compound & symmetry & system & functional & remark & result \\
\hline
fluorite-type PtSn2 & Fm-3m & Ru substituting for Pt, 1 in 8 & DFT-HSE06 & doubtful & density of electronic states g(E) within roughly 0.4 eV on either side of the Fermi level 0.231 states/eV per atom \\
KBaSb & #194 & - & AM05 & - & Θ_D (elastic) 176.7 K \\
CaZnGa3 & #119 & - & PET-OMAD-S (machine-learned potential) & - & formation energy per atom -0.40 eV/atom \\
Sr2Au4ZnGe3 & #115 & neutral C at an interstitial site (C_i), 30-atom supercell, elemental reference states & DFT-HSE06 & doubtful: it includes the strain energy of another functional's geometry & defect formation energy 3.43 eV \\
Sc3Cu & #71 & (010)-oriented surface, 9.5 Å thick layer & DFT-r2SCAN & - & work function Φ 3.36 eV \\
LaTa2Ru3 & #123 & neutral antisite Ru on the Ta sublattice (RuTa), 24-atom supercell, elemental reference states & r2SCAN+SOC & doubtful: it includes the strain energy of another functional's geometry & defect formation energy 2.33 eV \\
ZrNi6Pt2 & #71 & - & DFT-PBEsol & - & formation energy per atom -0.27 eV/atom \\
BaAl2S4 & I422 & - & DFT-PBEsol & - & formation energy per atom -1.51 eV/atom \\
LaRu & #194 & (11-20)-oriented surface, 4.9 Å thick layer & SOGGA & - & work function Φ 2.13 eV \\
BaYAgTe3 & #63 & - & DFT-PBEsol & - & energy at which optical absorption first reaches 10 per micrometre 2.133 eV; reflectivity at 589 nm 36.55 %; refractive index at 589 nm 4.009; 589 nm extinction coefficient 0.428; refractive index at 193 nm 1.400; 193 nm extinction coefficient 1.902 \\
TaNbW2C3 & #160 & N incorporated on the C sublattice (NC) (site 3 of 3), 1-in-12 replacement & DFT-r2SCAN & - & density of electronic states g(E) within roughly 0.4 eV on either side of the Fermi level 0.438 states/eV per atom \\
Mg4Rh2Ag3 & P-3m1 & (10-10) surface, 3.8 Å film & DFT (LDA) & - & calculated bandgap energy 0.00 eV \\
SnSO & P213 & - & WC & - & energy at which optical absorption first reaches 10 per micrometre 1.797 eV; reflectivity at 589 nm 31.89 %; refractive index at 589 nm 3.452; refractive index at 193 nm 2.179; 193 nm extinction coefficient 2.156 \\
Ti4NbN4 & I4/m & (100) surface, 10.0 Å film & HSE03 & - & work function Φ 2.79 eV \\
Co4Pt5Zn & #123 & - & DFT-PBEsol & - & V/N 13.2 Å^3/atom \\
normal spinel MgAl2O4 & - & Lu incorporated on the Mg sublattice (LuMg), 1-in-8 replacement & DFT-HSE06 & doubtful: it includes the strain energy of another functional's geometry & substitutional energy 3.06 eV \\
Sr3Bi2 & #164 & Ge incorporated on the Bi sublattice (GeBi), 1-in-12 replacement & r2SCAN+D3(BJ) & - & net μ_spin per cell 0.922 μB; maximum site-projected spin moment 0.366 μB \\
SrAu3Zn2 & #191 & - & r2SCAN+SOC & - & density of electronic states g(E) within roughly 0.4 eV on either side of the Fermi level 0.378 states/eV per atom \\
Sr2Au4Al3Ge & #115 & neutral antisite Al on the Ge sublattice (AlGe), 40-atom supercell, elemental reference states & DFT-r2SCAN & - & defect formation energy -0.69 eV \\
D022 NbAl3 & - & Au incorporated on the Nb sublattice (AuNb), 1-in-9 replacement & DFT-PBEsol & - & substitutional energy 1.99 eV \\
V3Cu & Cmmm & - & DFT (LDA) & - & density of electronic states g(E) within roughly 0.2 eV on either side of the Fermi level 0.944 states/eV per atom; average electron speed at the Fermi level 3.169 10⁵ m/s \\
NbW2Mo & F-43m & - & MACE-MPA-0 (machine-learned potential) & - & G_VRH 124.1 GPa; Hill Young's modulus E_H 330.6 GPa; C11 566.8 GPa; C12 207.5 GPa; C44 96.56 GPa; VRH Poisson's ratio 0.332 \\
La3GeS2 & #164 & - & PET-OMat-S (machine-learned potential) & - & V/N 27.4 Å^3/atom \\
ScAlN2 & #129 & (100)-oriented surface, 12.3 Å thick layer & DFT-PBEsol & - & specific surface energy 2.62 J m-2 \\
ScZr4Co5 & #123 & (110)-oriented surface, 8.9 Å thick layer & DFT-PBEsol & - & density of electronic states g(E) within roughly 0.2 eV on either side of the Fermi level 0.721 states/eV per atom; maximum site-projected spin moment 0.000 μB \\
VPt3S2Se6 & - & Rh incorporated on the Pt sublattice (Rh_Pt) (site 3 of 3) in a sheet, doped with 16.7% rhodium & r2SCAN+rVV10 & - & net μ_spin per cell 1 μB; maximum site-projected spin moment 1.149 μB \\
InAl3As2P2 & #25 & - & PET-OMat-S (machine-learned potential) & - & V/N 23.4 Å^3/atom \\
Fe7GaN2 & #225 & - & DFT-PBEsol & - & a-axis length 7.380 Å \\
Zr5TiZn6 & #65 & neutral antisite Ti on the Zn sublattice (TiZn) (next to 1 Ti, 6 Zn and 7 Zr), 36 atoms/cell & DFT-r2SCAN & - & density of electronic states g(E) within roughly 0.4 eV on either side of the Fermi level 0.701 states/eV per atom \\
CsC2N5 & #15 & - & DFT-HSE06 & doubtful: it relaxed to a cell whose proportions differ from the given one's by over 8% & calculated minimum direct band gap 5.915 eV \\
Pd5CuGa6 & #65 & (010)-oriented surface, 13.0 Å thick layer & DFT-HSE06 & - & density of electronic states g(E) within roughly 0.2 eV on either side of the Fermi level 0.266 states/eV per atom \\
SrPtAs & I41md & Ca substituting for Sr, 1 in 10 & DFT-HSE06 & - & density of electronic states g(E) within roughly 0.4 eV on either side of the Fermi level 0.323 states/eV per atom \\